Compound & Symmetry & System & Theory & Remark & Mean electron effective mass [electron masses] & experimental value \\
\hline
AgCd2GaS4 & Pmn21 & - & TASK & - & 0.22 & - \\
HgAlBr$_4$ & P$\bar{1}$ & - & TASK & doubtful & 2.84 & - \\
ZrMo$_2$O$_8$ (zirconium molybdate) & P$\bar{3}$m1 & at 6 GPa & DFT (LDA) & - & 0.84 & - \\
C8H18N2Te4 & C2/m & - & TASK & - & 1.42 & - \\
BaSrTi$_2$O$_6$ (BST50) & P4/mmm & - & DFT-PBEsol & - & 0.55 & - \\
CsNbI$_5$Cl & P1 & - & mTASK & doubtful & 1.51 & - \\
La$_2$Zr$_2$O$_7$ (lanthanum zirconate) & Fd$\bar{3}$m & +1.2% biaxial strain in the (111) plane & r2SCAN+SOC & - & 1.08 & - \\
K4Li2AlGaP4 & I222 & - & DFT (LDA) & - & 0.63 & - \\
Ag$_2$Zn$_2$AlGaTe$_6$ & P1 & - & r2SCAN+D4 & - & 0.12 & - \\
CaSc$_2$SiO$_6$ & Cc & - & DFT-PBEsol & - & 2.88 & - \\
Ag$_2$TaPO$_6$ & C2/m & - & DFT-r2SCAN & - & 0.57 & - \\
SeO$_2$ (selenium dioxide) & Pmc2$_1$ & -1% biaxial strain in the (010) plane & r2SCAN+D3(BJ) & doubtful & 1.48 & - \\
C10H10FeN4O10 & P-1 & at 1.5 GPa & optB88-vdW & doubtful: the gap is so narrow that the bands may be inverted & 5.11 & - \\
Zr$_2$SnS$_2$Se$_4$ & P3m1 & - & HSE06+D3(BJ) & - & 0.46 & - \\
ZrPt$_2$S$_2$Se$_4$ & Cm & - & TASK & doubtful & 0.88 & - \\
Mg$_2$ScSbO$_6$ & R3 & - & BEEF-vdW & - & 0.52 & - \\
BAl$_2$N$_2$As & P3m1 & - & DFT-PBEsol & - & 0.27 & - \\
CaBi2O6 & P-31m & +1% biaxial strain in the (10-10) plane & DFT-HSE06 & - & 0.38 & - \\
Pb$_3$ZnS$_4$ & P4/mmm & - & optB88-vdW & - & 0.41 & - \\
H$_8$TiAs$_2$F$_6$ & P$\bar{3}$m1 & - & r2SCAN+D3(BJ) & doubtful & 6.32 & - \\
BaSrHf₂O₆ & R3m & - & HISS & - & 0.46 & - \\
Cs2GeClBr5 & I4mm & - & DFT-PBEsol & - & 0.39 & - \\
C20H8S2 & P21/c & at 3 GPa & SCC-DFTB+LJ (tight binding) & - & 6.19 & - \\
brownmillerite dicalcium aluminate & - & at 2 GPa & DFT-PBEsol & - & 0.45 & - \\
CaLaAlS$_4$ & P2$_1$/m & - & DFT-r2SCAN & - & 0.59 & - \\
Ag3LaGa2O6 & C2/m & -1% uniaxial strain along [100] & DFT-r2SCAN & - & 0.40 & - \\
C$_2$H$_5$F$_6$N$_2$Sb & P2$_1$/c & - & DFT (LDA) & - & 1.44 & - \\
LuScB$_2$O$_6$ & R$\bar{3}$ & - & DFT-HSE06 & - & 1.63 & - \\
KAlSiO$_4$ & I$\bar{4}$ & -1.5% biaxial strain in the (001) plane & mBEEF & - & 0.53 & - \\
chalcopyrite-type CuPN$_2$ & - & -0.8% biaxial strain in the (100) plane & DFT-HSE06 & - & 0.38 & - \\
ScIn$_3$S$_6$ & R$\bar{3}$ & - & DFT-PBEsol & - & 0.15 & - \\
tausonite (strontium titanate) & - & +3% shear strain between [001] and [110] & LAK & - & 0.66 & SrTiO3 (Pm-3m): electron mass = 1.3 m_e (density-of-states, degenerate n-type, Schottky barrier tunnelling) \\